IrB [P6$_3$/mmc] / PBEsol+SOC (remark: without LO-TO splitting) / highest phonon wavenumber at q = 0 (without LO–TO splitting): 667 cm-1
CsRbLi$_2$Se$_2$ [P4mm], on the lattice of CsKLi2Se2 / hybrid DFT (HSE06) / theoretical minimum vertical band gap: 3.510 eV
Ti$_6$Ga$_2$C [P4/mmm], -2% uniaxial strain along [001] / DFT (r2SCAN) / volume per atom: 15.0 A^3/atom
Pd2CuAl [Fmmm] / hybrid DFT (HSE06) / DOS near E$_F$ (about ±0.4 eV): 0.211 states/eV per atom
TaWS$_2$Se$_2$ [P3m1] / HSE06+D3(BJ) / theoretical electronic band gap: 0.00 eV
SiO$_2$ [Ibam], at 6 GPa / PET-MAD-S 1.6+D3(BJ) (machine-learned potential) / softest optical mode frequency at q = 0 (negative if unstable): 237.8 cm-1
Z-phase TaCrN [P4/nmm] / OFR2 / volume per atom: 10.9 A^3/atom
AuCu$_4$ [I4/m] / DFT (r2SCAN) (remark: without LO-TO splitting) / highest phonon wavenumber at q = 0 (without LO–TO splitting): 209 cm-1
CaGa2As2O7 [R32] / DFT (PBEsol) / volume per atom: 15.2 A^3/atom
Sc$_4$Zr$_2$In$_2$ON [I4/mmm] / MS-PBEl / volume per atom: 18.0 A^3/atom
Cs$_2$BiOF$_5$ [I4mm], on the lattice of Cs2VOF5 / r²SCAN+D3(BJ)-ATM (remark: without LO-TO splitting) / highest phonon wavenumber at q = 0 (without LO–TO splitting): 696 cm-1
Nb$_2$GaC MAX phase / DFT (r2SCAN) / lattice parameter a: 3.138 Å / lattice constant c: 13.55 Å / mass per unit volume: 7.690 g/cm³ / mean nearest-neighbour (NN) spacing: 2.345 Å / minimum first-shell distance around C: 2.186 Å / largest C–ligand distance in the first coordination shell: 2.186 Å; vs experiment: a = 3.13 Å (H phase (Cr2AlC type)), density = 7.73 g/cm³ (theoretical density from lattice parameters)
Mg$_2$Zn$_2$S$_3$Se [P3m1] / PET-OMat-S (machine-learned potential) (remark: without LO-TO splitting) / highest phonon wavenumber at q = 0 (without LO–TO splitting): 374 cm-1
K2NaH2F [Cm], -2.4% biaxial strain in the (001) plane / evGW0@r²SCAN / theoretical electronic band gap: 6.70 eV
Sr$_3$Be$_3$SbAs$_2$H$_3$ [R3] / r²SCAN-L / volume per atom: 17.2 A^3/atom
orthorhombic SnSe [Pnma], +0.8% uniaxial strain along [100] / rVV10 / theoretical electronic band gap: 0.57 eV; vs experiment: unstrained SnSe (B29, Pnma): band gap = 0.88 eV